Computed values

We ran ωB97M-V/SMD//B3LYP-D4 on the aqueous cleavage of the Si-O bond of Si(OH)3-OH by HF2⁻ (1 further explicit water, etchant at 1 mol/L, associative path) (remark: this method missed its lab check; with so few waters the separated reactants lie too high, so the etchant seems too reactive) and found that its electronic complexation energy (reactant complex minus separated reactants) is -54.8 kJ mol⁻¹, its electronic energy of the first transition state (Si-F bond formation) relative to the separated reactants is -19.6 kJ mol⁻¹, its electronic energy ΔE of the addition intermediate referenced to the free reactants is -45.6 kJ mol⁻¹, its electronic energy ΔE$_{el}$ of the second TS (H transfer with rupture of the Si–O bond) referenced to the infinitely separated reactants is -41.0 kJ mol⁻¹ and its E$_{elec}$(PC) rel. to isolated reactants is -69.6 kJ mol⁻¹.
We ran ωB97M-V/SMD//B3LYP-D4 on the splitting of Ge(GeH$_3$)(SiH$_3$)(OH)-GeH$_3$ (a cluster standing in for SiGe) at its Ge-Ge bond by HF in water (1 M etchant, +3 explicit H2O, direct reaction, no adduct formed) (remark: this method missed its lab check) and found that its electronic complexation energy (reactant complex minus separated reactants) is -37.9 kJ mol⁻¹, its electronic energy of the transition state relative to the separated reactants (Ge-F forms, Ge-Ge breaks and 2 H transfers) is 89.7 kJ/mol and its E$_{elec}$(PC) rel. to isolated reactants is -42.7 kJ mol⁻¹.
When the cleavage of the Si–Si bond in the Si cluster model Si(OH)$_3$-SiH$_3$ by aqueous HF$_2$⁻ (with 3 extra explicit water molecules and 1 M etchant, via an associative route) is calculated with ωB97M-V/SMD//B3LYP-D4 (remark: this method missed its lab check), the electronic complexation energy (reactant complex minus separated reactants) is -56.4 kJ mol⁻¹, the electronic energy of the first transition state (Si-F bond formation) relative to the separated reactants is -24.3 kJ mol⁻¹, the electronic energy ΔE of the addition intermediate referenced to the free reactants is -42.3 kJ mol⁻¹, the electronic energy of the second transition state relative to the separated reactants (Si-Si breaks and H transfer) is -0.9 kJ/mol and the E$_{elec}$(PC) rel. to isolated reactants is -176.8 kJ mol⁻¹.
We ran ωB97M-V/SMD//B3LYP-D4 on the wet-etch step in which aqueous OH⁻ breaks the Ge-Si bond of the SiGe cluster model GeH(SiH$_3$)(OH)-SiH$_3$ (with 3 extra explicit water molecules and 1 M etchant, via an associative route) (remark: this method missed its lab check) and found that its electronic complexation energy (reactant complex minus separated reactants) is -49.2 kJ mol⁻¹, its ΔE$_{el}$(separated reactants → TS1, Ge–O formation + H transfer) is -24.2 kJ mol⁻¹, its ΔE$_{el}$ (separated reactants → INT1 adduct) is -40.8 kJ mol⁻¹, its electronic energy of TS2 (Ge-Si bond cleavage) relative to the separated reactants is 17.1 kJ mol⁻¹, its electronic energy of IM2 (bond cleaved, new group attached to the centre) with respect to the isolated reactants is 6.9 kJ mol⁻¹ and its relative electronic energy of TS3 (H transfer, separated reactants set to zero) is 37.2 kJ mol⁻¹.
When the aqueous cleavage of the Si-O bond of Si(OH)3-OB(OH)2 (a cluster model of borosilicate glass) by HF2⁻ (3 further explicit waters, etchant at 1 mol/L, associative path) is calculated with ωB97M-V/SMD//B3LYP-D4 (remark: this method missed its lab check), the electronic complexation energy (reactant complex minus separated reactants) is -65.8 kJ mol⁻¹, the electronic energy of the first transition state (Si-F bond formation) relative to the separated reactants is -38.5 kJ mol⁻¹, the ΔE$_{el}$ (separated reactants → INT1 adduct) is -57.0 kJ mol⁻¹, the E$_{el}$(TS2, H transfer) − E$_{el}$(separated reactants) is -47.1 kJ mol⁻¹, the electronic energy of the addition intermediate Int2 relative to the separated-reactant asymptote is -57.2 kJ mol⁻¹ and the ΔE$_{el}$ of the Si–O bond-breaking transition state TS3 vs. separated reactants is -47.2 kJ mol⁻¹.
When the aqueous cleavage of the Si-O bond of SiH-O at a corner of the cage Si4O6, whose other corners bear H (a cluster model of hydrogen silsesquioxane) by F⁻ (3 further explicit waters, etchant at 1 mol/L, associative path) is calculated with ωB97M-V/SMD//B3LYP-D4 (remark: this method missed its lab check), the electronic complexation energy (reactant complex minus separated reactants) is -24.2 kJ mol⁻¹, the electronic energy ΔE of the addition intermediate referenced to the free reactants is -76.1 kJ mol⁻¹, the electronic energy of TS2 (Si-O bond cleavage) relative to the separated reactants is -63.6 kJ mol⁻¹ and the E$_{elec}$(PC) rel. to isolated reactants is -133.2 kJ mol⁻¹.
When the aqueous cleavage of the P-O bond of PO(OH)2-OPO(OH)2 (a cluster model of phosphosilicate glass) by water (helped by H3PO4) (1 M etchant, +3 explicit H2O, direct reaction, no adduct formed) is calculated with ωB97M-V/SMD//B3LYP-D4 (remark: this method missed its lab check), the electronic complexation energy (reactant complex minus separated reactants) is -107.9 kJ mol⁻¹, the electronic energy of the transition state relative to the separated reactants (P-O forms, P-O breaks and 2 H transfers) is 13.4 kJ/mol and the E$_{elec}$(PC) rel. to isolated reactants is -126.9 kJ mol⁻¹.
We ran ωB97M-V/SMD//B3LYP-D4 on the aqueous cleavage of the Si-O bond of Si(OSi(OH)3)(OH)2-OSi(OH)3 (a cluster model of SiO2) by F⁻ (with 3 extra explicit water molecules and 1 M etchant, via an associative route) (remark: this method missed its lab check) and found that its electronic complexation energy (reactant complex minus separated reactants) is -96.3 kJ mol⁻¹, its electronic energy of the first transition state (Si-F bond formation) relative to the separated reactants is -67.7 kJ mol⁻¹, its electronic energy ΔE of the addition intermediate referenced to the free reactants is -94.4 kJ mol⁻¹, its electronic energy of TS2 (Si-O bond cleavage) relative to the separated reactants is -50.9 kJ mol⁻¹ and its E$_{elec}$(PC) rel. to isolated reactants is -70.5 kJ mol⁻¹.
We ran ωB97M-V/SMD//B3LYP-D4 on the aqueous cleavage of the Ga-O bond of GaF2(H2O)-OGa(OH)2(H2O) (a cluster model of Ga2O3) by HF2⁻ (3 further explicit waters, etchant at 1 mol/L, a path on which the metal first binds the new group) (remark: this method missed its lab check; includes the metal's uptake of water; the metal may hold too few waters; forms with a further bridge, which can be much lower, were left out) and found that its electronic complexation energy (reactant complex minus separated reactants) is -85.9 kJ mol⁻¹, its ΔE$_{el}$(separated reactants → TS1, Ga–F formation + H transfer) is -78.1 kJ mol⁻¹, its electronic energy change from the separated reactants to the first intermediate (metal bearing a new group other than water, bond still intact) is -129.4 kJ mol⁻¹, its electronic energy of the second transition state (formation of the Ga–F bond) with respect to the isolated reactants is -101.9 kJ mol⁻¹, its electronic energy, with respect to the isolated reactants, of the second intermediate with the bond unbroken and a new group other than H2O bound to the metal centre is -149.7 kJ mol⁻¹ and its ΔE$_{el}$ of the Ga–O bond-breaking transition state TS3 vs. separated reactants is -109.1 kJ mol⁻¹.
We ran ωB97M-V/SMD//B3LYP-D4 on Hf-O bond scission by aqueous OH⁻ in Hf(OH)$_3$-OSi(OH)$_3$ (a model cluster for Hf silicate) (3 additional explicit water molecules, 1 M etchant, hydrolysis) (remark: this method missed its lab check; includes the metal's uptake of water; the metal may hold too few waters; forms with a further bridge, which can be much lower, were left out) and found that its electronic complexation energy (reactant complex minus separated reactants) is -185.3 kJ mol⁻¹, its ΔE‡ for Hf–O cleavage relative to separated reactants is -133.0 kJ mol⁻¹ and its E$_{elec}$(PC) rel. to isolated reactants is -160.5 kJ mol⁻¹.
When the aqueous cleavage of the Si-C bond of Si(OH)3-CH=CH2 (a cluster model of a low-k film, as made or after a plasma) by HF2⁻ (3 further explicit waters, etchant at 1 mol/L, associative path) is calculated with ωB97M-V/SMD//B3LYP-D4 (remark: this method missed its lab check), the electronic complexation energy (reactant complex minus separated reactants) is -56.9 kJ mol⁻¹, the electronic energy of the first transition state (Si-F bond formation) relative to the separated reactants is -10.4 kJ mol⁻¹, the electronic energy ΔE of the addition intermediate referenced to the free reactants is -35.1 kJ mol⁻¹, the electronic energy ΔE$_{el}$ of the second TS (H transfer with rupture of the Si–C bond) referenced to the infinitely separated reactants is 58.1 kJ mol⁻¹ and the E$_{elec}$(PC) rel. to isolated reactants is -155.1 kJ mol⁻¹.
We ran ωB97M-V/SMD//B3LYP-D4 on the aqueous cleavage of the Zn-O bond of Zn(OH)(H2O)2-OGa(OH)2(H2O) (a cluster model of an oxide of In, Ga, Zn or Sn, such as IGZO or ITO) by OH⁻ (3 further explicit waters, etchant at 1 mol/L, hydrolysis) (remark: this method missed its lab check; includes the metal's uptake of water; the metal may hold too few waters; forms with a further bridge, which can be much lower, were left out) and found that its electronic complexation energy (reactant complex minus separated reactants) is -113.3 kJ mol⁻¹, its ΔE‡ for Zn–O cleavage relative to separated reactants is -80.2 kJ mol⁻¹ and its E$_{elec}$(PC) rel. to isolated reactants is -101.6 kJ mol⁻¹.
When the aqueous cleavage of the Si-C bond of SiF-CH2 at a corner of the cage Si4(CH2)6, whose other corners bear H (a cluster model of SiC) by water (associative pathway in pure water, 3 extra explicit H2O) is calculated with ωB97M-V/SMD//B3LYP-D4 (remark: this method missed its lab check), the electronic complexation energy (reactant complex minus separated reactants) is -24.9 kJ mol⁻¹, the electronic energy of the first transition state (Si-O bond formation) relative to the separated reactants is 74.1 kJ mol⁻¹, the ΔE$_{el}$ (separated reactants → INT1 adduct) is 68.9 kJ mol⁻¹, the relative electronic energy of TS2 (2 H transfers, separated reactants as zero) is 100.2 kJ mol⁻¹, the electronic energy of the addition intermediate Int2 relative to the separated-reactant asymptote is 99.3 kJ mol⁻¹ and the relative electronic energy of TS3 (Si–C scission with H transfer, separated reactants = 0) is 157.0 kJ mol⁻¹.
We ran ωB97M-V/SMD//B3LYP-D4 on the aqueous cleavage of the Si-O bond of Si(OSiH3)(OH)F-OSiH3 (a cluster model of SiO2) by acid hydrolysis with H3O⁺ (3 further explicit waters, etchant at 1 mol/L, associative path) (remark: this method missed its lab check; probably too high, as the hydronium must stay beside the bond) and found that its electronic complexation energy (reactant complex minus separated reactants) is -31.1 kJ mol⁻¹, its electronic energy of the first transition state (Si-O bond formation) relative to the separated reactants is -9.6 kJ mol⁻¹, its ΔE$_{el}$ (separated reactants → INT1 adduct) is -18.9 kJ mol⁻¹, its relative electronic energy of TS2 (2 H transfers, separated reactants as zero) is 9.2 kJ mol⁻¹, its electronic energy of the addition intermediate Int2 relative to the separated-reactant asymptote is -1.5 kJ mol⁻¹ and its ΔE$_{el}$ of the Si–O bond-breaking transition state TS3 vs. separated reactants is 0.5 kJ mol⁻¹.
We ran ωB97M-V/SMD//B3LYP-D4 on the aqueous cleavage of the Al-O bond of Al(OH)F(H2O)-OAl(OH)2(H2O) (a cluster model of Al2O3) by H2O2 (keeping its O-O bond) (3 further explicit waters, etchant at 1 mol/L, a path on which the metal first binds the new group) (remark: this method missed its lab check; includes the metal's uptake of water; the metal may hold too few waters; forms with a further bridge, which can be much lower, were left out) and found that its electronic complexation energy (reactant complex minus separated reactants) is -81.7 kJ mol⁻¹, its electronic energy of the first transition state (Al-O bond formation) relative to the separated reactants is -80.7 kJ mol⁻¹, its electronic energy change from the separated reactants to the first intermediate (metal bearing a new group other than water, bond still intact) is -90.5 kJ mol⁻¹, its relative electronic energy of TS2 (3 H transfers, separated reactants as zero) is -56.7 kJ mol⁻¹, its electronic energy, with respect to the isolated reactants, of the second intermediate with the bond unbroken and a new group other than H2O bound to the metal centre is -103.4 kJ mol⁻¹ and its ΔE$_{el}$ of the Al–O bond-breaking transition state TS3 vs. separated reactants is -56.8 kJ mol⁻¹.
We ran ωB97M-V/SMD//B3LYP-D4 on the aqueous cleavage of the Si-H bond of Si-H on the dimer of a nine-atom cage cut from Si(100) and capped with H (a cluster model of silicon) by HF (1 M etchant, +3 explicit H2O, direct reaction, no adduct formed) (remark: this method missed its lab check) and found that its electronic complexation energy (reactant complex minus separated reactants) is -20.9 kJ mol⁻¹, its electronic energy of the transition state relative to the separated reactants (Si-F forms, Si-H breaks and 3 H transfers) is 83.1 kJ/mol and its E$_{elec}$(PC) rel. to isolated reactants is -46.0 kJ mol⁻¹.
We ran ωB97M-V/SMD//B3LYP-D4 on water-induced Y–O bond scission in aqueous Y(OH)F(H$_2$O)-OY(OH)$_2$(H$_2$O) (a molecular model of Y$_2$O$_3$) (hydrolysis in pure water, 3 additional explicit water molecules) (remark: this method missed its lab check; includes the metal's uptake of water; the metal may hold too few waters; forms with a further bridge, which can be much lower, were left out) and found that its electronic complexation energy (reactant complex minus separated reactants) is -139.6 kJ mol⁻¹, its ΔE‡ for Y–O cleavage relative to separated reactants is -100.0 kJ mol⁻¹ and its E$_{elec}$(PC) rel. to isolated reactants is -112.6 kJ mol⁻¹.
We ran ωB97M-V/SMD//B3LYP-D4 on the aqueous cleavage of the Si-H bond of Si(OSiH3)3-H (a cluster model of silicon's native oxide) by F⁻ with NH4⁺ (associative mechanism, 3 additional explicit waters, preformed etchant complex at 1 mol/L) (remark: this method missed its lab check) and found that its electronic complexation energy (reactant complex minus separated reactants) is -43.1 kJ mol⁻¹, its electronic energy of the first transition state (Si-F bond formation) relative to the separated reactants is -34.5 kJ mol⁻¹, its electronic energy ΔE of the addition intermediate referenced to the free reactants is -46.9 kJ mol⁻¹, its electronic energy of the second transition state relative to the separated reactants (Si-H breaks and 2 H transfers) is 19.9 kJ/mol and its E$_{elec}$(PC) rel. to isolated reactants is -112.9 kJ mol⁻¹.
We ran ωB97M-V/SMD//B3LYP-D4 on the aqueous cleavage of the Si-Sb bond of SiH2(OH)-SbH2 (a cluster model of antimony-doped silicon) by HF2⁻ (with 3 extra explicit water molecules and 1 M etchant, via an associative route) (remark: this method missed its lab check) and found that its electronic complexation energy (reactant complex minus separated reactants) is -41.7 kJ mol⁻¹, its ΔE$_{el}$ (separated reactants → INT1 adduct) is -27.5 kJ mol⁻¹, its electronic energy ΔE$_{el}$ of the second TS (H transfer with rupture of the Si–Sb bond) referenced to the infinitely separated reactants is -31.2 kJ mol⁻¹, its electronic energy of IM2 (bond cleaved, new group attached to the centre) with respect to the isolated reactants is -44.5 kJ mol⁻¹, its relative electronic energy of TS3 (H transfer, separated reactants set to zero) is -20.9 kJ mol⁻¹ and its E$_{elec}$(PC) rel. to isolated reactants is -136.4 kJ mol⁻¹.
We ran ωB97M-V/SMD//B3LYP-D4 on the aqueous cleavage of the Zn-O bond of Zn(OH)(H2O)2-OIn(OH)2(H2O) (a cluster model of an oxide of In, Ga, Zn or Sn, such as IGZO or ITO) by HCl (3 further explicit waters, etchant at 1 mol/L, its parts already together, a path on which the metal first binds the new group) (remark: this method missed its lab check; includes the metal's uptake of water; the metal may hold too few waters; forms with a further bridge, which can be much lower, were left out) and found that its electronic complexation energy (reactant complex minus separated reactants) is -124.0 kJ mol⁻¹, its electronic energy of the first transition state (Zn-Cl bond formation) relative to the separated reactants is -124.0 kJ mol⁻¹, its ΔE$_{elec}$ (separated reactants → INT, bond intact, new metal-bound group other than H2O) is -151.0 kJ mol⁻¹, its electronic energy of TS2 (Zn-O bond cleavage) relative to the separated reactants is -121.0 kJ mol⁻¹ and its E$_{elec}$(PC) rel. to isolated reactants is -141.6 kJ mol⁻¹.
When the wet-etch step in which aqueous HF$_2$⁻ cleaves the SiC or SiCO model cluster Si(OH)F$_2$-CH$_2$SiH$_3$ at the Si-C bond (with 3 extra explicit water molecules and 1 M etchant, via an associative route) is calculated with ωB97M-V/SMD//B3LYP-D4 (remark: this method missed its lab check), the electronic complexation energy (reactant complex minus separated reactants) is -39.8 kJ mol⁻¹, the electronic energy of the first transition state relative to the separated reactants (Si-F forms and Si-O forms) is 13.7 kJ/mol, the ΔE$_{el}$ (separated reactants → INT1 adduct) is -32.0 kJ mol⁻¹, the electronic energy ΔE$_{el}$ of the second TS (H transfer with rupture of the Si–O bond) referenced to the infinitely separated reactants is 2.7 kJ mol⁻¹, the electronic energy of the addition intermediate Int2 relative to the separated-reactant asymptote is -45.7 kJ mol⁻¹ and the E$_{el}$(TS3, Si–F forming) − E$_{el}$(separated reactants) is -11.7 kJ mol⁻¹.
We ran ωB97M-V/SMD//B3LYP-D4 on aqueous-phase Si–F scission of Si(OH)$_3$-F by the OH⁻ ion (with 3 extra explicit water molecules and 1 M etchant, via an associative route) (remark: this method missed its lab check) and found that its electronic complexation energy (reactant complex minus separated reactants) is -98.4 kJ mol⁻¹, its ΔE$_{elec}$ of TS1 (Si–O formation, 2 H transfers) vs. separated reactants is -53.9 kJ mol⁻¹, its electronic energy ΔE of the addition intermediate referenced to the free reactants is -107.1 kJ mol⁻¹, its electronic energy of TS2 (Si-F bond cleavage) relative to the separated reactants is -94.5 kJ mol⁻¹ and its E$_{elec}$(PC) rel. to isolated reactants is -115.0 kJ mol⁻¹.
When the aqueous cleavage of the B-O bond of [B(OH)3-OSiH3]⁻ (a cluster model of borosilicate glass) by HF with H3O⁺ (3 further explicit waters, etchant at 1 mol/L, its parts already together, dissociative path) is calculated with ωB97M-V/SMD//B3LYP-D4 (remark: this method missed its lab check), the electronic complexation energy (reactant complex minus separated reactants) is -103.5 kJ mol⁻¹, the electronic energy of the first transition state relative to the separated reactants (B-O breaks) is -75.8 kJ/mol, the electronic energy of the intermediate relative to the separated reactants (with the bond broken and nothing in its place) is -111.9 kJ/mol, the electronic energy of the second transition state relative to the separated reactants (B-F forms and H transfer) is -88.3 kJ/mol and the E$_{elec}$(PC) rel. to isolated reactants is -116.0 kJ mol⁻¹.
We ran ωB97M-V/SMD//B3LYP-D4 on the aqueous cleavage of the Si-Si bond of SiH(OH)-SiH2 in the ring SiH(OH)(SiH2)3 (a cluster model of amorphous silicon) by F⁻ (with 3 extra explicit water molecules and 1 M etchant, via an associative route) (remark: this method missed its lab check) and found that its electronic complexation energy (reactant complex minus separated reactants) is -46.3 kJ mol⁻¹, its electronic energy of the first transition state (Si-F bond formation) relative to the separated reactants is -36.9 kJ mol⁻¹, its ΔE$_{el}$ (separated reactants → INT1 adduct) is -53.1 kJ mol⁻¹, its electronic energy of transition state 2, where the silicon–silicon bond breaks, relative to infinitely separated reactants is -55.0 kJ mol⁻¹, its electronic energy of IM2 (bond cleaved, new group attached to the centre) with respect to the isolated reactants is -83.1 kJ mol⁻¹ and its relative electronic energy of TS3 (H transfer, separated reactants set to zero) is -48.6 kJ mol⁻¹.